compound & space group & functional & remark & enthalpy of formation [eV per atom] \\
\hline
YNbSi & P4/nmm & r²SCAN & - & -0.70 \\
Rb2AcYS4 & P2/m & r²SCAN & - & -2.17 \\
CPb$_{3}$ & P3m1 & HSE & - & 0.84 \\
KNaMgTe$_{2}$ & I$\bar{4}$m2 & WC & - & -0.95 \\
LaAgGaIn & F$\bar{4}$3m & r²SCAN & - & -0.43 \\
stannite Ag$_{2}$ZnSnTe$_{4}$ & - & optB88-vdW & doubtful: it includes the strain energy of another functional's geometry & -0.16 \\
CsTl$_{2}$I$_{3}$ & P$\bar{3}$m1 & rSCAN & - & -1.18 \\
MgYNi$_{2}$Si$_{2}$ & P$\bar{3}$m1 & SCAN & - & -0.68 \\
Ca$_{2}$NiSbO$_{6}$ & Fm$\bar{3}$m & GGA-PBEsol & - & -1.89 \\
Nb4ZnGeC2 & P-6m2 & SG4 & - & -0.55 \\
BaMgPd2Ag2 & P-3m1 & AM05 & - & -0.25 \\
Y3Ni2Cu & P4/mmm & SCAN & doubtful: it includes the strain energy of another functional's geometry & -0.35 \\
ZrTiNi & P4/nmm & PET-OMat-S (machine-learned potential) & - & -0.28 \\
Y$_{3}$PdIn$_{2}$ & P$\bar{3}$m1 & LDA & - & -0.62 \\
Ti$_{6}$N & P$\bar{3}$1m & LDA & doubtful: it includes the strain energy of another functional's geometry & -0.64 \\
TiRhPtAl & I$\bar{4}$m2 & HSE & - & -1.22 \\
TiNbC & I41md & r²SCAN+SOC & - & -0.66 \\
NbTaW$_{4}$ & Cmmm & r²SCAN & - & -0.09 \\
W2B3 & Imm2 & AM05 & doubtful: it includes the strain energy of another functional's geometry & -0.40 \\
Ti$_{3}$C$_{2}$ & R3m & optB88-vdW & doubtful: it includes the strain energy of another functional's geometry & -0.81 \\
AlVO$_{4}$ & F$\bar{4}$3m & HSE & - & -2.74 \\
PtAl$_{4}$Si & R$\bar{3}$m & revTPSS & doubtful: it includes the strain energy of another functional's geometry & -0.38 \\
CsIrTe$_{2}$ & P6$_{3}$/mmc & PET-MAD-S 1.6 (machine-learned potential) & - & -0.59 \\
Au$_{4}$SnSiBi$_{4}$ & Pm & GGA-PBEsol & - & 0.02 \\